tetragonal Bi2Ti2O7 (bismuth pyrotitanate) (space group P4_1, tetragonal), (112) surface | r²SCAN | surface formation energy 0.71 J m-2
TaWSi4 (space group P4/mmm), (111) surface | r2SCAN+rVV10 | surface formation energy 2.85 J m-2
rhombohedral Co3IrGe3Sb6Te3 (space group R-3, rhombohedral), (11-20) surface, without spin polarization | r²SCAN (remark: may be polar) | surface formation energy 0.97 J m-2
CaGa2O4 (space group Fd-3m), (100) surface | r²SCAN (remark: may be polar) | surface formation energy 1.35 J m-2
rhombohedral Na3Li3Lu4O9 (space group R3m, rhombohedral), (11-20) surface | r²SCAN | surface formation energy 1.17 J m-2
Pd2B2O5 (space group Pmma), (100) surface | r²SCAN | surface formation energy 0.07 J m-2
Be2BN (space group R-3m), (0001) surface | r²SCAN | surface formation energy 1.15 J m-2
hexagonal ZrTaB4 (space group P6/mmm, hexagonal), (0001) surface | r²SCAN | surface formation energy 3.18 J m-2
orthorhombic BaAg8 (space group Cmmm, orthorhombic), (131) surface | r²SCAN | surface formation energy 0.73 J m-2
Ga5Al7O16 (space group R3m), (01-12) surface | r²SCAN (remark: may be polar) | surface formation energy 1.40 J m-2
tetragonal BaCu2GeO4 (space group I4_1/acd, tetragonal), (100) surface | r2SCAN+U | surface formation energy 0.48 J m-2
CdCr2Te3 (space group I-4m2), (001) surface | r2SCAN+rVV10 | surface formation energy 0.40 J m-2
tetragonal Ag2ZnSiTe4 (space group I-4, tetragonal), (102) surface | r2SCAN+rVV10 | surface formation energy 0.46 J m-2
rhombohedral KPaO3 (space group R-3c, rhombohedral), (10-14) surface | r²SCAN | surface formation energy 1.02 J m-2
rhombohedral ZnAlSbTe (space group R3m, rhombohedral), (01-15) surface | r2SCAN+rVV10 (remark: may be polar) | surface formation energy 0.79 J m-2
CuAlSi2As4 (space group P-42c), (001) surface | r²SCAN (remark: may be polar) | surface formation energy 0.89 J m-2
Ge3O3N2 (space group Cmc21), (110) surface | r²SCAN | surface formation energy 1.05 J m-2
trigonal Th2Pa2O9 (space group P-3m1, trigonal), (10-10) surface | r²SCAN | surface formation energy 1.14 J m-2
trigonal SmBi8 (space group P-3m1, trigonal), (01-12) surface | r2SCAN+rVV10 | surface formation energy 0.42 J m-2
cubic YHf3C4 (space group Pm-3m, cubic), (100) surface | r²SCAN | surface formation energy 1.56 J m-2
Sr4TiTa3O12 (space group Cmmm), (110) surface | r²SCAN | surface formation energy 1.37 J m-2
tetragonal Zr2CoGa8 (space group P4/mmm, tetragonal), (113) surface, without spin polarization | r²SCAN | surface formation energy 0.93 J m-2
monoclinic SrOs2RhIrB4 (space group P2, monoclinic), (10-1) surface | r²SCAN | surface formation energy 1.81 J m-2
AcIn3 (space group Pm-3m), (110) surface | GGA-PBEsol | surface formation energy 0.84 J m-2
hexagonal SrIn2As2 (space group P6_3/mmc, hexagonal), (0001) surface | r²SCAN | surface formation energy 0.86 J m-2
tetragonal Be3V2O8 (beryllium orthovanadate) (space group P-4, tetragonal), (101) surface | r²SCAN (remark: may be polar) | surface formation energy 0.63 J m-2
orthorhombic BaMg2BiSb (space group Pnma, orthorhombic), (201) surface | r²SCAN | surface formation energy 0.55 J m-2
tetragonal Ga2GeSe (space group I-42d, tetragonal), (110) surface | r2SCAN+rVV10 | surface formation energy 0.76 J m-2
Fe3Si (space group Pm-3n), (110) surface | r²SCAN | surface formation energy 2.27 J m-2
monoclinic Be2Mn2Al3Rh5Se16 (space group P2/m, monoclinic), (010) surface | r²SCAN | surface formation energy 0.74 J m-2
Y5Ni2Rh3 (space group R-3m), (0001) surface | r²SCAN | surface formation energy 1.32 J m-2
cubic Rb3Sc(BO3)2 (space group Fd-3m, cubic), (100) surface | r²SCAN | surface formation energy 0.56 J m-2